DFT results

At the PBEsol level, In2Ga3Al2P7 [R3m] (+1.5% uniaxial strain along [1-100], other dimensions held) shows a direction-averaged hole mass m_h (harmonic mean) of 0.267 m0, a strain energy per atom of 2.038 meV/atom and a uniaxial stress (tension positive) of 2.085 GPa.
At the HSE06 level, CaCd2S3 [C2/m, #12] shows a bulk elastic modulus of 72 GPa.